First-principles data

1. Ir/ZnSe(001): r2SCAN γ_int 1.86 J m-2
2. CuS2/ZnO(0001): r2SCAN γ_int 0.84 J m-2
3. V3Pd on AlGaAs2(001): r2SCAN γ_int 0.55 J m-2
4. PtIn2/ZnTe(001): r2SCAN γ_int 0.71 J m-2
5. HfMo2 on 6H-SiC(0001): r2SCAN γ_int 0.58 J m-2
6. TiPdGe/N-terminated diamond(111): r2SCAN γ_int 2.35 J m-2
7. CuGa2 on 3C-SiC(001): r2SCAN γ_int 1.90 J m-2
8. Ca2In/GaAs(001): r2SCAN γ_int -0.91 J m-2
9. PdSn3/F-terminated diamond(111): r2SCAN γ_int -5.09 J m-2
10. ScSi on Si(001), with segregated Er: r2SCAN γ_int 0.60 J m-2
11. TiNi3/AlGaN2(000-1): r2SCAN γ_int 1.74 J m-2
12. CuTe on Si(111): r2SCAN γ_int 0.62 J m-2